gallium(III) arsenide (GaAs) in F-43m, no. 216, substitutional B on the Ga site at the As-core undissociated 60° dislocation, Burgers vector 1/2⟨110⟩, line along ⟨110⟩, glide plane (111), core structure: glide set, with a 5/7 ring and a single period, one defect per 16.0 Å of line by r2SCAN → d_NN(B) at the dislocation core, q = 0 2.09 angstrom, Loewdin partial charge of the boron atom at the dislocation core, for overall defect charge 0 -0.42 e, core-centre distance of the minimum-energy site, charge 0 3.0 angstrom, excess Voronoi volume, in the undecorated dislocation core, of the lowest-energy site for defect charge 0 -6.3 %